Computed values

Q: What does rSCAN give for V2NbN3 (P-6) (+2.25% biaxial strain in the (0001) plane)?
A: The electronic DOS in a window of about ±0.2 eV centered on the Fermi energy is 0.256 states/eV per atom, the E(ε) − E(0) is 20.47 meV/atom and the ⟨σ_∥⟩ (tension positive) is 14.53 GPa.